Q: What does r²SCAN+rVV10 give for Cu2Hg2SiSe5 (C2, #5)?
A: The theoretical density is 6.75 g/cc, the formation energy ΔEcp relative to the most competing phases is 17 meV atom⁻¹ and the cohesion energy is 3.11 eV per atom.

Q: What does r2SCAN give for InAlN2 (Pna2_1, #33)?
A: The theoretical density is 5.54 g/cc and the cohesion energy is 4.74 eV per atom.

Task: estimate the r2SCAN result for CuV8O20 (Amm2, #38).
Answer: theoretical density 3.62 g/cc, cohesion energy 5.77 eV per atom and electronic DOS g(EF) 0.169 per eV per atom

Q: What does r2SCAN give for ScW (P4/mmm, #123)?
A: The theoretical density is 10.03 g/cc, the formation energy ΔEcp relative to the most competing phases is 684 meV atom⁻¹, the cohesion energy is 5.31 eV per atom and the electronic DOS g(EF) is 1.28 per eV per atom.